DFT results

At the PBEsol level, randomly placed Al vacancies in Pt2Al3 (space group P-3m1) (6.0 per 100 lattice sites, or 10% of the Al sites) shows a shortest distance from Pt to the nearest Pt of 2.79 Å, a shortest distance from Pt to the nearest Al of 2.44 Å and a shortest distance from Al to the nearest Al of 2.79 Å.